{"formula": "amorphous Sc2O3", "case": "one Ar atom", "xc": "rev-vdW-DF2 on r²SCAN+rVV10 geometries", "remark": "not checked against measurements; a learned potential made the glass; in some cells a lower path may be missing, or what the saddle joins is unconfirmed, or the top is approximate, as no saddle converged, or the gas only turns or shifts at the saddle", "median permeation barrier over 5 cells (highest point on the lowest-barrier path through the glass, relative to the free gas) [eV]": 4.87, "median diffusion activation energy E_D (5 cells, maximum along the most favourable pathway through the glass, measured from the most stable site) [eV]": 3.13}